According to r²SCAN+D3(BJ)-ATM, monoclinic Mg3CdZn4O8 (space group C2, No. 5) has a ⟨ε_∞⟩ of 3.593 and a n_avg (long-wavelength limit, mean over directions) of 1.895.